Calculated properties

regular Ga-O bond near the a-Al2O3/a-In3GaZn2O8 interface, 0.4 Å into the amorphous Al2O3 from interface 1, total charge 0, reaction: Ga-O + HF → Ga-F + H-O / HISS (remark: one path at one site in one model; an end point may not be fully relaxed; not checked against measurements) / initial-state energy on the reaction path, measured from the bare neutral site and isolated HF 0.19 eV / energy at the top of the minimum-energy path relative to the unreacted neutral site and isolated HF 0.36 eV / EFS relative to neutral site + HF(g) 0.19 eV
an interstitial O2 molecule in amorphous In-Ga-Zn oxide (In:Ga:Zn = 1:1:4), at a site beside a void where it rests at charge 0 as a triplet O2 molecule, with O bonded to no metal, and O bonded to Zn at 2.30 Å, Fermi level at the conduction band minimum, against O2 gas / HSE06 (relaxed in HSE06) (remark: a learned potential made the glass; not checked against measurements, and a related check on crystals missed; without dispersion; one site in one model; includes a lasting rearrangement of the glass) / defect formation energy E^f[X^q] for q = 0 1.20 eV / defect formation energy E^f[X^q] for q = -2 0.00 eV
amorphous In-Ga-Zn oxide (In:Ga:Zn = 4:2:3), In atom (with a share of the trapped electrons; neighbours O at 2.06, 2.24 and 2.29 Å; H at 2.13 Å; nearest metal In at 2.75 Å; 1.7 Å from the defect) at an O vacancy holding one H (charge -1; as H on metal; the missing O was bonded to 3 In; nearest metals In at 1.7 Å, In at 2.1 Å, In at 2.3 Å, Ga at 3.0 Å and Zn at 3.1 Å) / r2SCAN meta-GGA (remark: not checked against measurements; a learned potential made the glass; it may ionize in a larger cell; metals trap two of the electrons, and in HSE06 such forms are almost never as stable as charge +1; without the cell's charged background, about 0.2 eV higher per unit of positive charge; with the core hole its sign may differ) / initial-state indium 1s core-electron binding energy minus its mean value in the film without defects 0.18 eV / initial-state chemical shift of the In 1s XPS binding energy from the same atom's defect-free value 0.50 eV
single Mo adatom on bare rutile TiO2(110), adsorbed without reacting with the surface / HSE06+D3(BJ)//r2SCAN+rVV10 (remark: the same calculation in r2SCAN+rVV10 missed its lab check; the program warned about an electronic state; depends on the slab's thickness) / −E_ads, relative to the free atom (positive for stable adsorption) 2.23 eV
amorphous SiO2 with 4.1 OH/nm², reaction O-H* + BuCHCH2 → O-(BuCHCH2·H)* (BuCHCH2 = 1-hexene), at a gas pressure of 10 Pa, in a 1.45 nm² simulation cell / transition-state theory on optB88-vdW//r2SCAN+rVV10 (remark: r2SCAN+rVV10 missed its lab check on sticking probabilities; a higher saddle may lie on the way; an unconfirmed saddle; an upper limit; from a constrained structure, not a true saddle; one patch of a glass that a learned potential made; the product can fall back, so it assumes a further step that takes 1 s; the slab has a lower form) / log₁₀ of the net reaction rate per surface site (s⁻¹) at 150 °C, side reactions ignored -6.7 / log₁₀ of the net reaction rate per surface site (s⁻¹) at 250 °C, side reactions ignored -5.5 / log₁₀ of the net reaction rate per surface site (s⁻¹) at 350 °C, side reactions ignored -5.0 / log₁₀ of the net reaction rate per surface site (s⁻¹) at 450 °C, side reactions ignored -6.1
initially bare Pt(110), after adsorbing 6.9 Cl per nm², 0.87 nm² cell / r2SCAN+rVV10 (remark: its electronic state is in doubt; r2SCAN+rVV10's magnetism here may be an artefact) / avg. Bader partial charge, added Cl on 2 Pt -0.30 e / average Cl–Pt bond length of added Cl bonded to 2 Pt 2.414 Å
Ga + Re system (two neutral atoms in free space), lowest state identified, atoms colliding head-on, vs. initial relative kinetic energy / scalar-relativistic MP2 (remark: not checked against measurements; lacks spin-orbit coupling, which matters here; less sure, as one determinant describes the pair poorly) / distance of closest approach r0 at E = 30 eV 1.396 Å
the reaction Si3H8* → SiH3SiHSiH3* + H* on Ni-terminated δ-Ni2Si(100) (axes b < a < c) / harmonic transition-state theory on rev-vdW-DF2 (remark: this method missed its lab check on barriers; the barrier may be too low, as DFT didn't follow the whole path; it probably has a faster way to split) / log10 of the reaction probability per gas-surface collision at 300 °C 0.0
amorphous Al2O3 with 7.2 OH/nm², reaction O-H* + MoO2Cl2 → O-MoO2Cl* + HCl at a full inhibitor layer of CF3COOH (bound by CF3COOH + OH* → C2O2F3* + H2O; 3.6 per nm²), at a gas pressure of 10 Pa, in a 1.11 nm² simulation cell / transition-state theory on optB88-vdW//r2SCAN+rVV10 (remark: not checked against measurements; an unconfirmed saddle; one patch of a glass that a learned potential made; other bonds change too; the slab has a lower form; with estimated vibrations) / log10 of the reverse rate constant in s⁻¹ at 400 °C 6.8
amorphous InGaZnO4 of low density (5.24 g/cm³), O vacancy holding one H (charge 0; as H on metal; the missing O was bonded to 2 In and 2 Zn; nearest metals In at 1.8 Å, In at 2.2 Å, Zn at 2.3 Å, Zn at 2.5 Å and Ga at 4.0 Å) / HSE06 hybrid DFT (remark: not checked against measurements; a learned potential made the glass) / energy relative to the average of the two neighboring charge states (positive if this form is never stable) 0.82 eV
t-HfO2:La (P42/nmc) with 6.25% La on the cation sublattice and 1.56% charge-compensating V_O on the O sublattice, coherent with the (111) plane of the polar phase at -3% biaxial strain, in its own most stable orientation, one SQS supercell (Hf30La2O63) / r2SCAN+rVV10 (remark: the tetragonal cell is distorted, and is tetragonal only on average) / average Born effective charge of La 4.21 e / average Born effective charge of Hf 5.23 e / average Born effective charge of O -2.63 e
aluminum-doped germanium (Fd-3m) with a substitutional dopant concentration of 3.4×10²⁰ cm⁻³ (0.781 at.%), periodically doped with neutral impurities, r2SCAN cell parameters from before doping, excluding SOC, CB edge read at the L point / r2SCAN meta-GGA (remark: not checked against measurements) / valence band maximum relative to the Fermi level 0.210 eV / height of the conduction-band minimum (CBM) above the Fermi energy 0.646 eV